the magnesium arsenide MgAs$_2$ (I4$_1$22) was studied in HSE06, where its theoretical smallest direct gap equals 1.504 eV and its m$_h$* (harmonic average over directions) equals 0.328 m0.